- RbLiMoO4 in P31c: DFT-PBEsol (remark: doubtful) average electron effective mass 4.47 mₑ
- ordered In0.4Al0.6P in R3m: DFT (LDA) average electron effective mass 0.35 mₑ
- BaMgAg2P2O8 in P-3: DFT (LDA) average electron effective mass 0.43 mₑ
- C12H8AuN5O3 in C2, -1.5% biaxial strain in the (001) plane: HSE06+D3(BJ) average electron effective mass 2.09 mₑ
- SeO3 in Cmcm, at 2 GPa: DFT-r2SCAN average electron effective mass 0.62 mₑ
- MnTiO4 in P21/c: DFT-r2SCAN average electron effective mass 0.62 mₑ
- C6H6N2O2 in Pna21, at 4 GPa: rVV10 average electron effective mass 2.08 mₑ
- AlGa2B2N5 in R3m, at 9 GPa: LAK average electron effective mass 0.44 mₑ
- ordered AlSe0.5S0.5 in Cm: DFT (LDA) average electron effective mass 0.45 mₑ
- Cd3Mg3S4Se2 in P3m1, +3% biaxial strain in the (0001) plane: GLLB-SC average electron effective mass 0.22 mₑ
- BaSiS3 in C2/m: EV93 average electron effective mass 0.81 mₑ
- Mg2BaP2O8 in P-3, -1% biaxial strain in the (0001) plane: DFT-HSE06 average electron effective mass 0.52 mₑ
- SnNaPO5 in C2/c: DFT-PBEsol average electron effective mass 0.49 mₑ
- C22H15I2O6P in P1: PBEsol+D3(BJ) (remark: doubtful) average electron effective mass 4.66 mₑ
- ordered SrSe0.25Te0.75 in Cmmm, +1.2% uniaxial strain along [100]: PBEsol+D3 (remark: doubtful) average electron effective mass 0.36 mₑ
- LuY3La2O9 in P3m1: optPBE-vdW average electron effective mass 1.06 mₑ